DFT results

r2SCAN+rVV10 run on Y4PtPTe2 [P2/m] finished: heat of formation = -1.58 eV per atom
r2SCAN+rVV10 run on CeS2I2 [P-1] finished: heat of formation = -1.29 eV per atom
r2SCAN run on La6Mg2CO [Fm-3m] finished: heat of formation = -0.75 eV per atom
r2SCAN run on Ce3N2Te2 [C2/m] finished: heat of formation = -1.80 eV per atom
r2SCAN run on MnFe2Se4 [C2/m] finished: heat of formation = -0.48 eV per atom
r2SCAN+U+rVV10 run on CsTlVCl6 [C2] finished: heat of formation = -1.44 eV per atom
r2SCAN run on Ba4Au [Pm-3m] finished: heat of formation = -0.34 eV per atom
r2SCAN run on La2YIn [I4/mmm] finished: heat of formation = -0.35 eV per atom